CrCoGe (P63/mmc) by r²SCAN → fractional change in magnetic moment per fractional change in volume 1.10, bulk modulus B 160 GPa
Cu3Au-type TiZn3 by r²SCAN → reflectance dip wavelength 460 nm, minimum reflectance of the dip 35 %